Simulation summary

C₁₅H₁₅NO [P2₁, monoclinic] / r²SCAN+rVV10 / mean Bader charge on carbon atoms: 0.03 e / mean Bader charge on hydrogen atoms: 0.12 e / mean Bader charge on oxygen atoms: -1.20 e / mean Bader charge on nitrogen atoms: -1.04 e
La₂Rh₃Sb₂ [I2₁3, cubic] / r2SCAN / mean Bader charge on lanthanum atoms: 1.54 e / mean Bader charge on rhodium atoms: -0.80 e / mean Bader charge on antimony atoms: -0.35 e
Fe₃AlC [R3̄m, rhombohedral] / r2SCAN / mean Bader charge on iron atoms: 0.10 e / mean Bader charge on aluminum atoms: 1.13 e / mean Bader charge on carbon atoms: -1.44 e
FePd₄ZnGa₂ [P4/mmm, tetragonal] / r2SCAN / mean Bader charge on iron atoms: 0.70 e / mean Bader charge on palladium atoms: -0.56 e / mean Bader charge on zinc atoms: 0.50 e / mean Bader charge on gallium atoms: 0.53 e
Li₃LuP₂ [P3̄m1, trigonal] / r2SCAN / mean Bader charge on lithium atoms: 0.85 e / mean Bader charge on lutetium atoms: 1.82 e / mean Bader charge on phosphorus atoms: -2.19 e
KLiBeF₄ [P6₃, hexagonal] / r2SCAN / mean Bader charge on potassium atoms: 0.91 e / mean Bader charge on lithium atoms: 0.91 e / mean Bader charge on beryllium atoms: 1.78 e / mean Bader charge on fluorine atoms: -0.90 e
RbNaCeF₆ [P3̄1c, trigonal] / r2SCAN / mean Bader charge on rubidium atoms: 0.93 e / mean Bader charge on sodium atoms: 0.91 e / mean Bader charge on cerium atoms: 2.62 e / mean Bader charge on fluorine atoms: -0.74 e
Ru₂Ir₃ [P2₁/m, monoclinic] / r2SCAN / mean Bader charge on ruthenium atoms: 0.23 e / mean Bader charge on iridium atoms: -0.15 e
Na₃CeSc₂S₆ [C2/m, monoclinic] / r2SCAN / mean Bader charge on sodium atoms: 0.86 e / mean Bader charge on cerium atoms: 1.86 e / mean Bader charge on scandium atoms: 1.90 e / mean Bader charge on sulfur atoms: -1.37 e
YPd₅In₂ [I4/mmm, tetragonal] / r2SCAN / mean Bader charge on yttrium atoms: 1.76 e / mean Bader charge on palladium atoms: -0.60 e / mean Bader charge on indium atoms: 0.61 e
La₃AsO₆ [Cmc2₁, orthorhombic] / r2SCAN / mean Bader charge on lanthanum atoms: 2.14 e / mean Bader charge on arsenic atoms: 1.68 e / mean Bader charge on oxygen atoms: -1.35 e
SrCaAl₂ [Cmcm, orthorhombic] / r2SCAN / mean Bader charge on strontium atoms: 1.18 e / mean Bader charge on calcium atoms: 0.76 e / mean Bader charge on aluminum atoms: -0.97 e
TlFeBr₄ [I4₁/amd, tetragonal] / r²SCAN+U+rVV10 / mean Bader charge on thallium atoms: 0.74 e / mean Bader charge on iron atoms: 1.42 e / mean Bader charge on bromine atoms: -0.54 e
HfZrAl2 [P4/mmm] / r2SCAN / mean Bader charge on hafnium atoms: 0.63 e / mean Bader charge on zirconium atoms: 0.77 e / mean Bader charge on aluminum atoms: -0.70 e
Ba₃SrSn₂ [Ibam, orthorhombic] / r2SCAN / mean Bader charge on barium atoms: 1.13 e / mean Bader charge on strontium atoms: 1.23 e / mean Bader charge on tin atoms: -2.30 e
Mg₄Pd₃Pt₂ [P3̄m1, trigonal] / r2SCAN / mean Bader charge on magnesium atoms: 1.60 e / mean Bader charge on palladium atoms: -0.97 e / mean Bader charge on platinum atoms: -1.74 e
ZrSnS3 [Pnma] / r²SCAN+rVV10 / mean Bader charge on zirconium atoms: 2.19 e / mean Bader charge on tin atoms: 1.10 e / mean Bader charge on sulfur atoms: -1.09 e
YSn [Cmcm, orthorhombic] / r2SCAN / mean Bader charge on yttrium atoms: 1.53 e / mean Bader charge on tin atoms: -1.53 e
LaRhAsO [P4/nmm, tetragonal] / r2SCAN / mean Bader charge on lanthanum atoms: 2.00 e / mean Bader charge on rhodium atoms: -0.29 e / mean Bader charge on arsenic atoms: -0.36 e / mean Bader charge on oxygen atoms: -1.35 e
Na₃Li₂SbO₅ [C2/m, monoclinic] / r2SCAN / mean Bader charge on sodium atoms: 0.85 e / mean Bader charge on lithium atoms: 0.90 e / mean Bader charge on antimony atoms: 2.98 e / mean Bader charge on oxygen atoms: -1.46 e
CoGeSe [P2₁, monoclinic] / r2SCAN / mean Bader charge on cobalt atoms: 0.12 e / mean Bader charge on germanium atoms: 0.32 e / mean Bader charge on selenium atoms: -0.44 e
Fe₆Pd₁₂Cu [R3̄, rhombohedral] / r2SCAN / mean Bader charge on iron atoms: 0.67 e / mean Bader charge on palladium atoms: -0.36 e / mean Bader charge on copper atoms: 0.26 e
Mg4ScS5 [I4/mmm] / r2SCAN / mean Bader charge on magnesium atoms: 1.71 e / mean Bader charge on scandium atoms: 1.64 e / mean Bader charge on sulfur atoms: -1.70 e
ThCr2Si2-type BaCu₂S₂ / r2SCAN / mean Bader charge on barium atoms: 1.42 e / mean Bader charge on copper atoms: 0.45 e / mean Bader charge on sulfur atoms: -1.16 e
ZrCo₄Si₂ [P4₂/mnm, tetragonal] / r2SCAN / mean Bader charge on zirconium atoms: 1.65 e / mean Bader charge on cobalt atoms: -0.24 e / mean Bader charge on silicon atoms: -0.35 e
CaGa₄O₇ [C2/c, monoclinic] / r2SCAN / mean Bader charge on calcium atoms: 1.64 e / mean Bader charge on gallium atoms: 1.95 e / mean Bader charge on oxygen atoms: -1.35 e
Sc₂MgPd₄Sn [R3̄m, rhombohedral] / r2SCAN / mean Bader charge on scandium atoms: 1.63 e / mean Bader charge on magnesium atoms: 1.57 e / mean Bader charge on palladium atoms: -1.24 e / mean Bader charge on tin atoms: 0.14 e
InCrF₆ [R3̄, rhombohedral] / r²SCAN+U / mean Bader charge on indium atoms: 2.26 e / mean Bader charge on chromium atoms: 2.10 e / mean Bader charge on fluorine atoms: -0.73 e
Ba₂SrYSe₄ [P2/m, monoclinic] / r²SCAN+rVV10 / mean Bader charge on barium atoms: 1.32 e / mean Bader charge on strontium atoms: 1.46 e / mean Bader charge on yttrium atoms: 1.88 e / mean Bader charge on selenium atoms: -1.50 e
Cs₄CaSn₃Cl₁₂ [Im3̄m, cubic] / r²SCAN+rVV10 / mean Bader charge on cesium atoms: 0.90 e / mean Bader charge on calcium atoms: 1.58 e / mean Bader charge on tin atoms: 1.35 e / mean Bader charge on chlorine atoms: -0.77 e
Ba₃Al₄O₉ [P1̄, triclinic] / r2SCAN / mean Bader charge on barium atoms: 1.60 e / mean Bader charge on aluminum atoms: 2.55 e / mean Bader charge on oxygen atoms: -1.67 e
EuPd₂Si₂ [I4/mmm, tetragonal] / r2SCAN / mean Bader charge on europium atoms: 1.42 e / mean Bader charge on palladium atoms: -0.76 e / mean Bader charge on silicon atoms: 0.05 e